r²SCAN+rVV10 gives silver in an interstitial position in magnesium tin selenide (Mg<sub>2</sub>SnSe<sub>4</sub>) in Cmmm (remark: in a cell of 14 atoms, may include the filling of a band) an interstitial silver binding energy of -0.11 eV.